ScPdGa (P-6m2, No. 187)
functional: DFT-HSE06
elastic modulus C<sub>13</sub>: 59.56 GPa
elastic modulus C<sub>33</sub>: 131.3 GPa
elastic modulus C<sub>44</sub>: 38.17 GPa
Poisson's ratio from the Hill-averaged bulk and shear moduli: 0.325
aggregate compressional wave velocity V<sub>P</sub>: 4.882 km s⁻¹
speed of sound (shear waves, polycrystal): 2.488 km s⁻¹

Pb4SSe2Te (P4/mmm), +1% biaxial strain in the (001) plane
functional: DFT-r2SCAN
a: 4.455 Å
cell parameter along the c axis: 12.42 Å
ρ<sub>calc</sub>: 7.726 g cm⁻³
⟨d<sub>NN</sub>⟩: 3.036 Å
smallest first-neighbour distance of tellurium: 3.150 Å
longest Te bond length in the first coordination shell: 3.266 Å

LiCuSc<sub>2</sub>Se<sub>4</sub> (I-42m, No. 121), sheared by +1.8% between the [100] and [001] axes
functional: DFT-r2SCAN
⟨d<sub>NN</sub>⟩: 2.492 Å
smallest first-neighbour distance of copper: 2.444 Å
longest Cu bond length in the first coordination shell: 2.450 Å

Ba2CaSnTe4 (P2/m)
functional: PET-OMat-S (machine-learned potential)
lowest Γ-point phonon frequency excluding acoustic modes (imaginary reported as negative): 39.02 1/cm

CsRb<sub>2</sub>MgBr<sub>5</sub> (Immm, No. 71), (100)-plane biaxial strain: +0.75%
functional: PET-MAD-S 1.6+D3(BJ) (machine-learned potential)
volume per atom: 36.7 A^3/atom

Sc<sub>2</sub>InGaN<sub>4</sub> (Pm, No. 6), cell parameters taken from Sc<sub>2</sub>InAlN<sub>4</sub>
functional: SOGGA
lowest Γ-point phonon frequency excluding acoustic modes (imaginary reported as negative): 96.47 1/cm

Pd<sub>3</sub>S<sub>2</sub> (R32, No. 155)
functional: DFT-PBEsol
average DOS within approximately ±0.2 eV of the Fermi level: 0.343 states/eV per atom
direction-averaged ω<sub>p</sub>: 3.156 eV
unscreened plasma energy in the basal plane: 3.093 eV
intraband plasma energy for polarisation parallel to the c axis: 3.277 eV
orientationally averaged ρλ figure of merit: 22.98 10⁻¹⁶ Ω m²
ρλ perpendicular to the c-axis: 23.41 10⁻¹⁶ Ω m²

Au<sub>2</sub>InPd<sub>2</sub>Sb (P-4m2, No. 115)
functional: PET-OMAD-S (machine-learned potential)
volume per atom: 20.3 A^3/atom